Within r2SCAN+rVV10 with HSE06 band edges, arsenic at the selenium position in tetragonal ZnMgSe2 [P-4m2] (ordered alloy, under the most favorable growth conditions for the defect, Δμ_As = -0.2 eV and Δμ_Se = -1.46 eV relative to the elemental phases) (remark: a lower state may be missing; an unsure finite-size correction; not checked against measurements) is found to have a formation energy E_f of the defect with charge +5 for a Fermi level at the top of the valence band of 1.51 eV.
An interstitial tantalum atom in stibnite (Sb2S3) (dopant-favourable growth limit, μ_Ta − μ_Ta(elemental) = -2.56 eV) was studied in r2SCAN+rVV10 with HSE06 band edges (remark: a lower state may be missing; not checked against measurements), where its formation energy E_f of the defect with charge +4 for a Fermi level at the top of the valence band equals -1.46 eV, its formation energy E_f of the defect with charge +3 for a Fermi level at the top of the valence band equals -0.52 eV, its formation energy E_f of the defect with charge +2 for a Fermi level at the top of the valence band equals 0.69 eV, its formation energy E_f of the defect with charge +1 for a Fermi level at the top of the valence band equals 1.68 eV, its formation energy E_f of the defect with charge 0 for a Fermi level at the top of the valence band equals 3.04 eV and its formation energy E_f of the defect with charge -1 for a Fermi level at the top of the valence band equals 4.30 eV.